Computed values

Calculations on the breaking of the Sn-O bond by HCl(aq) in tin silicate modeled as the cluster SnF3-OSi(OH)3 (pathway with the new ligand coordinating to the metal first, 3 additional explicit waters, preformed etchant complex at 1 mol/L) with PBE0-D3(BJ)/SMD//B3LYP-D4 (remark: this method missed its lab check; includes the metal's uptake of water; the metal may hold too few waters; forms with a further bridge, which can be much lower, were left out) yield a Gibbs free energy of the product complex relative to the separated reactants at 25 °C of -124.8 kJ mol⁻¹.
With r2SCAN+rVV10//rev-vdW-DF2, we obtain for CH3CH2CH2CH on Rh(100) (remark: the same calculation in rev-vdW-DF2 missed its lab check) a formation energy (reference species: CH4(g), H2(g)) of 2.19 eV.
With LAK on r2SCAN geometries, we obtain for an O atom (bonded to 2 Ga and 2 Zn; 3.76 Å from the defect) at interstitial H (charge +1; as a hydroxyl; nearest metals Zn at 2.5 Å, Ga at 2.5 Å, Ga at 2.6 Å, Zn at 2.6 Å and Ga at 2.7 Å) in amorphous phase of In-Ga-Zn-O with 1:4:1 cation stoichiometry (remark: such values missed their lab check; a learned potential made the glass) a ¹⁷O quadrupole coupling constant (C_Q) of -2.02 MHz.
With LAK on r2SCAN geometries, we obtain for a Zn atom (bonded to 4 O; 3.95 Å from the defect) at an O vacancy holding one H (charge -1; as H on metal; the missing O was bonded to 1 In, 1 Ga and 1 Zn; nearest metals Ga at 1.5 Å, Zn at 1.9 Å, In at 2.0 Å, Zn at 3.4 Å and Zn at 3.7 Å) in amorphous phase of In-Ga-Zn-O with 2:1:2 cation stoichiometry (remark: such values missed their lab check; a learned potential made the glass; it may ionize in a larger cell; metals trap two of the electrons, and in HSE06 such forms are almost never as stable as charge +1) a ⁶⁷Zn quadrupolar coupling constant C_Q of -25.0 MHz.
Calculations on the gas-phase dissociation Co(SiH3)(CO)4⁻ → Co(SiH3)(CO)3⁻ (rearranged) + CO with ωB97M-V//ωB97X-D3(BJ) (remark: not checked against measurements; the double hybrid and the other functionals disagree) yield a 0 K dissociation energy of 0.11 eV.
With B2GP-PLYP-D3(BJ)//ωB97X-D3(BJ), we obtain for gaseous Y(NMe2)3 (name: tris(dimethylamido)yttrium) (remark: not checked against measurements) a vertical ionisation energy (VIE) of 7.41 eV, a first adiabatic ionization energy of 6.83 eV, a vertical first electron affinity of 0.14 eV, an adiabatic electron affinity Eea of 0.45 eV and a negative-ion vertical detachment energy of 0.63 eV.
With optB86b-vdW, we obtain for a bilayer of H-WSTe (S-W-Te from the bottom) on H-WSTe (Te-W-S from the bottom) sliding from AbA BaB to AbA CbC stacking (sites lettered from the bottom, anions in capitals) (remark: not checked against measurements; sensitive to the choice of valence shells) an interlayer binding energy (in AbA CbC stacking) of 24.67 meV/Å², an activation energy for interlayer sliding from AbA CbC stacking of 16.29 meV per unit cell, a sliding barrier per area (out of AbA CbC stacking) of 1.683 meV/Å², a barrier height ΔE for sliding out of the AbA BaB registry of 13.82 meV per unit cell and a peak interlayer shear stress (out of AbA CbC stacking) of 455 MPa.
With RPBE//rev-vdW-DF2, we obtain for the reaction AlCpCl2* → AlCpCl* + Cl* on Al/Cu-terminated η2-CuAl(001) (axes b < c < a) (remark: this method puts whole depositions too far uphill) a reaction energy E_rxn, non-interacting separate adsorbates of 0.03 eV.